{"compound": "ordered Hf0.5Zr0.5O2", "space_group": "No. 7", "system": "H-Y pair (H_{i}–Y_{Zr}), polar orthorhombic, layer-by-layer Hf/Zr ordering on (001), defect charge +1, total spin 1/2, defect point group ≈ C1", "method": "DD-PBE0 on HSE06 geometries", "remark": "a lower, rearranged state exists", "net spin on all the H atoms [electrons]": 0.00, "net spin on all the Hf atoms [electrons]": -0.03, "net spin on all the O atoms [electrons]": 1.04, "net spin on all the Y atoms [electrons]": 0.00, "net spin on all the Zr atoms [electrons]": -0.01}
{"compound": "HfO2", "space_group": "Pca21", "system": "La on Hf's site next to interstitial H, charge -1, spin 1/2, about C1 symmetry", "method": "PBEsol on HSE06 geometries", "remark": "this charge is never the stable one; the electron may be partly the host's own", "net spin on all the H atoms [electrons]": 0.46, "net spin on all the Hf atoms [electrons]": 0.09, "net spin on all the La atoms [electrons]": 0.01, "net spin on all the O atoms [electrons]": 0.44}
{"compound": "tetragonal SrTiO3", "system": "H-Mg pair (H_{i}–Mg_{Ti}), charge state 0, total spin 1/2, approximate point group C1", "method": "DD-PBE0 on HSE06 geometries", "remark": "this charge is never the stable one; some of the distortion may be the host's own", "net spin on all the H atoms [electrons]": 0.00, "net spin on all the Mg atoms [electrons]": 0.00, "net spin on all the O atoms [electrons]": 1.06, "net spin on all the Sr atoms [electrons]": -0.01, "net spin on all the Ti atoms [electrons]": -0.05}
{"compound": "InP", "system": "H-Si pair (H_{i}–Si_{In}), charge state +1, total spin 1/2, approximate point group C3v", "method": "PBEsol on HSE06 geometries", "remark": "this charge is never the stable one", "net spin on all the H atoms [electrons]": 0.14, "net spin on all the In atoms [electrons]": 0.12, "net spin on all the P atoms [electrons]": 0.52, "net spin on all the Si atoms [electrons]": 0.22}
{"compound": "hafnon (HfSiO4)", "system": "H-Ti pair (H_{i}–Ti_{Hf}), charge state 0, total spin 1/2, approximate point group C1", "method": "HSE06", "net spin on all the H atoms [electrons]": 0.01, "net spin on all the Hf atoms [electrons]": 0.00, "net spin on all the O atoms [electrons]": 0.07, "net spin on all the Si atoms [electrons]": 0.01, "net spin on all the Ti atoms [electrons]": 0.92}